DFT results

low-density amorphous InGaZnO4 (5.24 g/cm³), In atom (bonded to 5 O; 2.78 Å from the defect) at interstitial H (charge -1; as a hydroxyl; nearest metals In at 2.6 Å, In at 2.6 Å, Ga at 2.7 Å, Ga at 2.8 Å and In at 2.8 Å) / LAK on r2SCAN geometries (remark: such values missed their lab check, which had only other elements; a learned potential made the glass; metals trap two of the electrons, and in HSE06 such forms are almost never as stable as charge +1) / ¹¹⁵In NMR quadrupolar coupling parameter C_Q: -313 MHz
amorphous mixed oxide of indium, gallium and zinc in the atomic proportions 3:1:2, In atom (bonded to 6 O; 3.79 Å from the defect) at an O vacancy holding one H (charge +1; as H on metal; the missing O was bonded to 1 In, 1 Ga and 2 Zn; nearest metals Zn at 2.0 Å, Zn at 2.0 Å, In at 2.5 Å, Ga at 2.9 Å and Ga at 3.2 Å) / HSE06 on r2SCAN geometries (remark: such values missed their lab check, which had only other elements; a learned potential made the glass; the sign means little, as η is near 1) / ¹¹⁵In NMR quadrupolar coupling parameter C_Q: -312 MHz
amorphous mixed oxide of indium, gallium and zinc in the atomic proportions 4:1:1, In atom (bonded to 5 O at 2.04 to 2.21 Å), no defects, quench #4 / LAK on r2SCAN geometries (remark: such values missed their lab check, which had only other elements; a learned potential made the glass) / ¹¹⁵In NMR quadrupolar coupling parameter C_Q: -224 MHz
amorphous In-Ga-Zn oxide (In:Ga:Zn = 10:1:1), In atom (bonded to 5 O; 2.92 Å from the defect) at an O vacancy holding one H (charge +1; as H on metal; the missing O was bonded to 3 In; nearest metals In at 2.1 Å, In at 2.3 Å, In at 2.4 Å, In at 2.9 Å and Zn at 3.2 Å) / r²SCAN (remark: such values missed their lab check, which had only other elements; a learned potential made the glass) / ¹¹⁵In NMR quadrupolar coupling parameter C_Q: -193 MHz / EFG asymmetry parameter η: 0.70
amorphous InGaO_x (In/Ga = 1/2), In atom (bonded to 5 O; 3.34 Å from the defect) at interstitial H (charge -1; as H on metal; nearest metals In at 1.8 Å, Ga at 1.9 Å, Ga at 3.2 Å, In at 3.3 Å and Ga at 3.7 Å) / HSE06 on r2SCAN geometries (remark: such values missed their lab check, which had only other elements; a learned potential made the glass; usually not the lowest form at this charge) / ¹¹⁵In NMR quadrupolar coupling parameter C_Q: 147 MHz
amorphous In-Ga-Zn oxide (In:Ga:Zn = 5:1:6), In atom (bonded to 4 O; 3.70 Å from the defect) at an O vacancy holding one H (charge +1; as H on metal; the missing O was bonded to 1 In, 1 Ga and 1 Zn; nearest metals Ga at 1.8 Å, In at 2.0 Å, Zn at 2.8 Å, In at 3.4 Å and Zn at 3.7 Å) / r²SCAN (remark: such values missed their lab check, which had only other elements; a learned potential made the glass; the sign means little, as η is near 1) / ¹¹⁵In NMR quadrupolar coupling parameter C_Q: -180 MHz / EFG asymmetry parameter η: 0.95
amorphous In-Ga-Zn oxide (In:Ga:Zn = 5:1:3), In atom (bonded to 6 O at 2.15 to 2.26 Å), defect-free, quenched sample 1 / r²SCAN (remark: such values missed their lab check, which had only other elements; a learned potential made the glass) / ¹¹⁵In NMR quadrupolar coupling parameter C_Q: -98 MHz / EFG asymmetry parameter η: 0.52
amorphous InZnO_x (In/Zn = 5/1), In atom (bonded to 6 O; 3.24 Å from the defect) at an O vacancy (charge +2; the missing O was bonded to 3 In; nearest metals In at 2.0 Å, In at 2.3 Å, In at 2.7 Å, In at 3.2 Å and In at 3.3 Å) / LAK on r2SCAN geometries (remark: such values missed their lab check, which had only other elements; a learned potential made the glass) / ¹¹⁵In NMR quadrupolar coupling parameter C_Q: 304 MHz
amorphous mixed oxide of indium, gallium and zinc in the atomic proportions 1:1:2, In atom (bonded to 5 O; 3.19 Å from the defect) at interstitial H (charge -1; as a hydroxyl; nearest metals Zn at 2.3 Å, Zn at 2.5 Å, Zn at 2.6 Å, In at 2.9 Å and Zn at 2.9 Å) / r²SCAN (remark: such values missed their lab check, which had only other elements; a learned potential made the glass; it may ionize in a larger cell; metals trap two of the electrons, and in HSE06 such forms are almost never as stable as charge +1; includes a lasting rearrangement of the glass) / ¹¹⁵In NMR quadrupolar coupling parameter C_Q: 218 MHz / EFG asymmetry parameter η: 0.58
amorphous mixed oxide of indium, gallium and zinc in the atomic proportions 1:1:4, In atom (bonded to 6 O; 3.54 Å from the defect) at interstitial H (charge -1; as H on metal; nearest metals Zn at 1.6 Å, Zn at 1.7 Å, Zn at 2.9 Å, Ga at 3.2 Å and In at 3.5 Å) / LAK on r2SCAN geometries (remark: such values missed their lab check, which had only other elements; a learned potential made the glass; usually not the lowest form at this charge; includes a lasting rearrangement of the glass) / ¹¹⁵In NMR quadrupolar coupling parameter C_Q: -117 MHz
amorphous mixed oxide of indium, gallium and zinc in the atomic proportions 4:2:3, In atom (with a share of the trapped electrons; neighbours O at 2.14, 2.15 and 2.24 Å; nearest metal Zn at 2.52 Å; 1.83 Å from the defect) at an O vacancy holding one H (charge -1; as H on metal; the missing O was bonded to 1 In, 1 Ga and 1 Zn; nearest metals Zn at 1.8 Å, In at 1.8 Å, In at 2.8 Å, In at 2.9 Å and Ga at 3.1 Å) / r²SCAN (remark: such values missed their lab check, which had only other elements; a learned potential made the glass; metals trap two of the electrons, and in HSE06 such forms are almost never as stable as charge +1) / ¹¹⁵In NMR quadrupolar coupling parameter C_Q: -454 MHz / EFG asymmetry parameter η: 0.34
amorphous InZnO_x (In/Zn = 2/1), In atom (bonded to 5 O; 2.60 Å from the defect) at interstitial H (charge -1; as a hydroxyl; nearest metals Zn at 2.5 Å, Zn at 2.6 Å, In at 2.6 Å, In at 2.6 Å and In at 2.8 Å) / r²SCAN (remark: such values missed their lab check, which had only other elements; a learned potential made the glass; it may ionize in a larger cell; metals trap two of the electrons, and in HSE06 such forms are almost never as stable as charge +1; includes a lasting rearrangement of the glass) / ¹¹⁵In NMR quadrupolar coupling parameter C_Q: 108 MHz / EFG asymmetry parameter η: 0.82
amorphous In-Ga-Zn oxide (In:Ga:Zn = 2:1:3), In atom (neighbours O at 2.11, 2.23, 2.24, 2.25 and 2.62 Å; H at 1.73 Å; nearest metal Ga at 3.12 Å; 1.73 Å from the defect) at interstitial H (charge -1; as H on metal; nearest metals In at 1.7 Å, Ga at 2.6 Å, Zn at 2.7 Å, Ga at 2.8 Å and Zn at 3.1 Å) / LAK on r2SCAN geometries (remark: such values missed their lab check, which had only other elements; a learned potential made the glass; usually not the lowest form at this charge; includes a lasting rearrangement of the glass) / ¹¹⁵In NMR quadrupolar coupling parameter C_Q: -466 MHz / EFG asymmetry parameter η: 0.38
amorphous InGaO_x (In/Ga = 3/1), In atom (bonded to 5 O at 2.04 to 2.22 Å), no defects, quench #1 / HSE06 on r2SCAN geometries (remark: such values missed their lab check, which had only other elements; a learned potential made the glass) / ¹¹⁵In NMR quadrupolar coupling parameter C_Q: -214 MHz
amorphous In-Ga-Zn oxide (In:Ga:Zn = 2:3:1), In atom (with a share of the trapped electrons; neighbours O at 2.13, 2.20, 2.21 and 2.32 Å; nearest metal Ga at 2.70 Å; 2.87 Å from the defect) at interstitial H (charge -1; as a hydroxyl; nearest metals Zn at 2.5 Å, Ga at 2.6 Å, In at 2.8 Å, In at 2.9 Å and In at 3.0 Å) / r²SCAN (remark: such values missed their lab check, which had only other elements; a learned potential made the glass; metals trap two of the electrons, and in HSE06 such forms are almost never as stable as charge +1; includes a lasting rearrangement of the glass) / ¹¹⁵In NMR quadrupolar coupling parameter C_Q: -224 MHz / EFG asymmetry parameter η: 0.05
amorphous mixed oxide of indium, gallium and zinc in the atomic proportions 1:4:1, In atom (bonded to 5 O; 3.88 Å from the defect) at an O vacancy holding one H (charge +1; as H on metal; the missing O was bonded to 3 Ga; nearest metals Ga at 1.8 Å, Ga at 2.0 Å, Ga at 2.2 Å, Ga at 3.1 Å and Zn at 3.1 Å) / r²SCAN (remark: such values missed their lab check, which had only other elements; a learned potential made the glass) / ¹¹⁵In NMR quadrupolar coupling parameter C_Q: -98 MHz / EFG asymmetry parameter η: 0.32